Computed values

Task: estimate the r2SCAN molecular dynamics result for the recoil ejection of O from the surface of reconstructed, unterminated monoclinic HfO₂ (001) (12.32 eV primary knock-on atom O, 1.59 Å deeper than the outermost atom, 3 O–Hf bonds to the slab, directed along the normal toward vacuum, 1.06 nm² cell, 0 K, one simulation).
Answer: force pulling the O atom back toward the surface at 42.37 fs 1.63 eV/Å, force pulling the O atom back toward the surface at 53.25 fs 1.02 eV/Å, force pulling the O atom back toward the surface at 67.79 fs 0.58 eV/Å and force pulling the O atom back toward the surface at 83.99 fs 0.30 eV/Å